First-principles data

clean Mo(110), band of the symmetric C-H stretch of CH3 bonded to C (one mode per cell) at the reacting site after the step ZnEt2 → ZnEt* + Et*, 1.1 nm² surface cell by rev-vdW-DF2 (remark: the product may have lower forms) -> mean length of the stretching bonds 1.106 Å
amorphous In-Zn oxide (In:Zn = 5:1), 12 Zn atoms, defect-free, quenched sample 4 by HSE06 on r2SCAN geometries (remark: such values missed their lab check; a learned potential made the glass) -> mean size of the quadrupole coupling C_Q of ⁶⁷Zn (over all) 23.9 MHz, mean size of the quadrupole coupling C_Q of ⁶⁷Zn (over the 8 bonded to 4 O) 26.2 MHz, mean size of the quadrupole coupling C_Q of ⁶⁷Zn (over the 4 bonded to 5 O) 19.3 MHz